Simulation summary

Ba8As4OF2 [I4/mmm] / r2SCAN+rVV10 / hole mass (in the ab plane) 0.38 m_e / hole mass (along c) 2.9 m_e
YPd3AuB [P6/mmm] / r2SCAN / states at the Fermi level 0.37 per eV per atom